Computed values

## Mg3TaPd12 (#123)
r2SCAN meta-GGA results
mean net atomic charge of Mg from Bader analysis: 1.61 e
mean net atomic charge of Ta from Bader analysis: 1.65 e
mean net atomic charge of Pd from Bader analysis: -0.54 e

## La4CoGa (#15)
r2SCAN meta-GGA results
plasma energy ħω_p: 2.00 eV
RMS Fermi velocity: 2.19 ×10⁵ m/s
ρλ: 30.3 ×10⁻¹⁶ Ω m²
ħω_p,min: 1.85 eV
highest plasma frequency ωp in any direction: 2.23 eV
electrical resistivity times electron mean free path (ρ·λ) for transport along the best axis: 23.4 ×10⁻¹⁶ Ω m²

## Rh4AgIn5 (#123)
r2SCAN meta-GGA results
intensity reflection coefficient at 450 nm: 47 %
intensity reflection coefficient at 550 nm: 50 %
intensity reflection coefficient at 633 nm: 53 %
intensity reflection coefficient at 650 nm: 54 %

## hcp Pd (P63/mmc)
r2SCAN meta-GGA results
site-projected magnetic moment of Pd: 0.44 μB